## AlFeMn (Fmm2)
PBEsol results
magnetic moment per atom: 0.06 μB/atom

## Co5Zr (F-43m)
PBEsol+SOC results
magnetic moment per atom: 1.10 μB/atom

## CdUNAs (R-3m)
HISS results
magnetic moment per atom: 0.27 μB/atom

## MnBaAs (P4/nmm), at the lattice parameters of BaMnP
HSEsol results
magnetic moment per atom: 1.30 μB/atom

## CoLaAs (I41md)
HSE06 results
magnetic moment per atom: 0.33 μB/atom

## NiCu2SiO4 (P2/m), [001] axis strained by +1.6%, remaining dimensions unchanged
r²SCAN results
magnetic moment per atom: 0.25 μB/atom

## Zn5NiO6 (C2/m)
PBEsol+SOC results
magnetic moment per atom: 0.17 μB/atom

## BaSr2FeO5 (Immm)
PBEsol+SOC results
remark: doubtful: the k-mesh, or the interpolation on it, may be too coarse
magnetic moment per atom: 0.31 μB/atom

## L12 Pd3Cr, [110]–[001] shear strain: +2.25%
mBEEF results
remark: not the ground state
magnetic moment per atom: 0.80 μB/atom

## anti-ThCr2Si2-type BiEr2O2
PBEsol+SOC results
magnetic moment per atom: 1.07 μB/atom

## PdCoSi (F-43m), at the lattice parameters of IrPdSi
LDA (VWN) results
magnetic moment per atom: 0.00 μB/atom

## rhombohedral bismuth ferrite
r²SCAN+rVV10 results
magnetic moment per atom: 0.00 μB/atom
experiment: BiFeO3 (perovskite): saturation moment per atom 0.01 μB (in a saturating field, 5 K, weak ferromagnetism of canted antiferromagnet, epitaxial film, SQUID magnetometry)

## ScAl2CrN (P4/mmm), at the lattice parameters of CrFe2ScN
r²SCAN results
magnetic moment per atom: 0.34 μB/atom

## FeGeN2 (P63/mmc)
LDA results
magnetic moment per atom: 0.42 μB/atom

## GaCo2FeC (P4/mmm)
r²SCAN results
magnetic moment per atom: 0.80 μB/atom

## GaMnGe (P4/nmm), ε_[100] = -2.4%, uniaxial
HSE06 results
magnetic moment per atom: 1.25 μB/atom
experiment: unstrained GaMnGe (Cu2Sb type, P4/nmm): saturation moment per atom 0.553 μB

## rock-salt chromium monocarbide
PBEsol results
magnetic moment per atom: 0.44 μB/atom

## AlRuCl6 (R-3m), [0001] axis strained by +2%, remaining dimensions unchanged
HSE06 results
remark: not the ground state
magnetic moment per atom: 0.00 μB/atom

## Ni4CoMn (Pmm2), under 5 GPa
vdW-DF2 results
magnetic moment per atom: 1.12 μB/atom

## Co4TiSc (F-43m), at the lattice parameters of ScHfCo4
SCAN+rVV10 results
remark: doubtful
magnetic moment per atom: 0.61 μB/atom

## BiEu2Na3S6 (C2/m)
HSE06 results
magnetic moment per atom: 1.00 μB/atom

## Pd3V (R-3m)
BLYP results
magnetic moment per atom: 0.34 μB/atom

## VCa2O3 (Immm), [010] axis strained by +1.6%, remaining dimensions unchanged
PBEsol results
magnetic moment per atom: 0.00 μB/atom

## MnNaSe2 (I-4m2)
r²SCAN results
magnetic moment per atom: 1.00 μB/atom